At the rev-vdW-DF2 level, CH2OH(a) → CHOH(a) + H(a) on the Mo(110) facet (remark: this method missed its lab check) shows a forward barrier Ea,fwd, referenced to the adsorbed reactant of 0.62 eV.

According to RPBE//rev-vdW-DF2, CH3CH* → CH3* + CH* on Rh(211) has a forward barrier Ea,fwd, referenced to the adsorbed reactant of 1.12 eV.